DFT results

[r2SCAN+rVV10] rock-salt NaCl [Fm-3m]: sound velocity, longitudinal = 4.88 km s⁻¹, v_T = 2.84 km s⁻¹, Debye temp. = 333 K [expt.: longitudinal speed of sound = 4.539 km/s (rock salt, 295 K, Hill average of measured single-crystal constants, ultrasonic pulse), transverse speed of sound = 2.611 km/s (rock salt, 298 K, Hill average of measured single-crystal constants, ultrasonic pulse), Debye temperature = 321 K (from elastic constants)]